Simulation summary

Task: estimate the WC result for Y3Ga2SnGe in Cm.
Answer: E_form -0.78 eV atom⁻¹

Task: estimate the HSE06 result for GaScO3 in R3c.
Answer: calculated band gap Eg 5.66 eV

Task: estimate the HSE06 result for MgCuP in P6_3mc.
Answer: calculated Eg (direct) 1.254 eV

Task: estimate the HISS result for RuRh3Co2 in P3m1.
Answer: calculated band gap Eg 0.00 eV

Q: What does r2SCAN+rVV10 give for a sheet of YGaI4 in C2/m (3 layers)?
A: The calculated Eg (direct) is 1.457 eV.

Task: estimate the PBEsol result for a neutral Ca monovacancy (V_Ca) in Sr2CaP4 in Cc (relative to the pure elements, supercell of 28 atoms).
Answer: formation energy E_f 4.23 eV

Task: estimate the optB88-vdW result for Ca2LaYIr2Zn2 in C2.
Answer: near-Fermi-level density of states (DOS, window half-width ≈ 0.4 eV) 0.639 states/eV per atom

Task: estimate the r2SCAN result for Mn replacing Cu (Mn_Cu) in CuIn3As2Te2 in P-4m2 (1 of 4 replaced).
Answer: lattice parameter along the a axis 4.422 Å, unit-cell edge length c 12.32 Å, average bond length at the dopant site (4 nearest neighbors) 2.721 Å and lattice volume change on a per-atom basis 2.140 %

Q: What does r2SCAN+SOC give for a (010)-oriented Sc5HfZn6 surface in Cmmm (7.0 Å slab)?
A: The work function Φ is 3.94 eV.

Q: What does HSE03 give for rock-salt zinc(II) oxide?
A: The calculated Eg (direct) is 3.620 eV.
When ZnO (P63mc) is measured, the band gap is 3.2 eV (bulk).

Task: estimate the WC result for BaSrSi4 in P2/m.
Answer: near-Fermi-level density of states (DOS, window half-width ≈ 0.4 eV) 0.270 states/eV per atom

Q: What does r2SCAN give for Re replacing Mn (Re_Mn) in MnPd3Al4 in P4/mmm (1 of 4 replaced) (remark: doubtful)?
A: The ΔE_sub is 0.03 eV.

Q: What does r2SCAN give for a (010)-oriented Cs2AgCl7 surface in I4/mmm (15.1 Å slab)?
A: The VBM depth below vacuum is 7.16 eV.

Q: What does HSE06 give for the (100) surface of Sr2Pt2Al3 in C2/m (4.9 Å film) (remark: doubtful)?
A: The work function Φ is 2.28 eV.

Task: estimate the r2SCAN result for a (010)-oriented Cd3ZnS3Te surface in Cm (6.2 Å slab).
Answer: surface energy σ 0.32 J/m^2

Q: What does HSE06 give for a two-dimensional crystal of InCrS3 in Cmc2_1 (1 monolayer)?
A: The maximum local spin moment is 3.011 Bohr magnetons.

Q: What does r2SCAN+SOC give for a (100)-oriented In3Ga2Sn2 surface in C2/m (15.3 Å slab) (remark: doubtful)?
A: The work function Φ is 4.05 eV.

Task: estimate the PBEsol result for a (010)-oriented La2PdCu surface in Amm2 (5.9 Å slab).
Answer: work function Φ 3.24 eV

Task: estimate the r2SCAN result for a neutral Sc monovacancy (V_Sc) (site 2 of 2) in Sc4CuC2Sb in P-6m2 (relative to the pure elements, supercell of 32 atoms).
Answer: formation energy E_f 3.37 eV

Q: What does PBEsol give for a (11-20)-oriented PtAuBi2 surface in R-3m (8.0 Å slab)?
A: The surface energy σ is 0.75 J/m^2.

Q: What does r2SCAN give for a (110)-oriented ZrTa2NbN4 surface in P4mm (4.4 Å slab)?
A: The average distance from each atom to its closest neighbor is 2.164 Å, the film thickness (nucleus to nucleus) is 2.610 Å and the shortest nearest-neighbor distance is 2.128 Å.

Q: What does AM05 give for a (010)-oriented Sc2VC2 surface in C2/c (19.3 Å slab)?
A: The work function Φ is 1.83 eV.

Task: estimate the HSE06 result for the (100) surface of SrPdRuGe2 in I-4m2 (4.2 Å film).
Answer: work function Φ 3.89 eV

Task: estimate the vdW-DF3-opt2 result for CrB-type yttrium monosilicide.
Answer: near-Fermi-level density of states (DOS, window half-width ≈ 0.4 eV) 0.541 states/eV per atom

Q: What does B3PW91 give for Bi replacing Si (Bi_Si) in ZnTiSiO5 in Cc (1 of 4 replaced)?
A: The calculated max. energy gap near EF is 1.918 eV, the calculated energy gap between occupied and unoccupied states is 1.694 eV, the net spin magnetization integrated over the cell is 1 Bohr magnetons and the maximum local spin moment is 0.197 Bohr magnetons.

Task: estimate the r2SCAN result for Hf3Zr4Sc5Co2Bi4 in Amm2.
Answer: E_form -0.37 eV atom⁻¹

Q: What does PBEsol give for Ca8Mg5Zn in Cmmm?
A: The V/N is 31.1 Å3/atom.

Task: estimate the HSE06 result for Sr5PbTe6 in P-31m.
Answer: average electron effective mass 0.81 mₑ

Q: What does PBEsol give for TiNb in Pm-3m?
A: The E_form is 0.07 eV atom⁻¹.

Q: What does HSE06 give for Hf replacing Ti (Hf_Ti) (site 5 of 5) in Ti5Pt5Ge3Si2 in R3m (dopant: Hf, 20%)?
A: The calculated max. energy gap near EF is 1.656 eV and the calculated energy gap between occupied and unoccupied states is 1.656 eV.

Task: estimate the HSE06 result for Mg2Ge2SbAs3 in C2.
Answer: mean separation ⟨d⟩ between arsenic and its 4 closest neighbors 2.537 Å and mean separation ⟨d⟩ between antimony and its 4 closest neighbors 2.704 Å

Task: estimate the r2SCAN result for Ti2TaSi6 in C222.
Answer: V/N 14.1 Å3/atom